{"formula": "GdMn₂Si₂ (gadolinium manganese silicide)", "sg": "I4/mmm", "xc": "PBEsol", "theoretical band gap [eV]": 0.00}